Simulation summary

## antifluorite K2PtCl6 (space group Fm-3m), (110) surface, 13.7 Å film
PBE0@PBE results
calculated bandgap: 3.94 eV

## wurtzite aluminum arsenide, (10-10) surface, film thickness 3.4 Å
PBE+D3(BJ) results
calculated bandgap: 2.57 eV
measured: bulk AlAs (zincblende, F-43m): band gap 2.13 eV (300 K, indirect)

## SiSeS, sheet
hybrid DFT (HSE06) results
calculated bandgap: 4.04 eV

## Ni₆MoSi₆ (space group #191)
DFT (PBE) results
calculated bandgap: 0.00 eV

## ordered Mg₀.₅Zn₀.₅Se (space group #156), (11-20) surface, film thickness 8.3 Å
HSE06+D4 results
calculated bandgap: 3.34 eV

## Bi₄Sb₂Te₉ (space group #12)
PBE+D3(BJ) results
remark: doubtful: the gap is so narrow that the bands may be crossed or inverted
calculated bandgap: 0.14 eV

## ordered GaSe₀.₅S₀.₅ (space group #160), sheet, 3 monolayers
HSE06@PBE results
calculated bandgap: 2.10 eV

## GaAlNP (space group #160)
DFT (PBE) results
calculated bandgap: 0.00 eV